Calculated properties

At the DFT (r2SCAN) level, Ni2Al3 (space group P63/mmc, No. 194) shows a calculated band gap of 0.00 eV.
According to DFT-LDA, 1T-titanium disulphide (space group P-3m1, No. 164) (-1% uniaxial strain along [11-20]) (remark: without LO-TO splitting) has a highest zone-center phonon of 395 cm-1.
At the MACE-MPA-0 (machine-learned potential) level, Y5Pb2O12 (space group C2/m) shows a shear modulus (Hill average) of 48.45 GPa, a Young's modulus (Hill average) of 129.5 GPa, a Poisson's ratio (Hill average) of 0.336, a longitudinal speed of sound in a polycrystal of 5.623 km/s, a transverse speed of sound in a polycrystal of 2.794 km/s and an elastic Debye temperature of 380.2 K.
At the DFT (PBEsol) level, Mg2CdZnTe4 (space group P-4m2, No. 115) (+2% biaxial strain in the (110) plane) (remark: without LO-TO splitting) shows a highest zone-center phonon of 286 cm-1.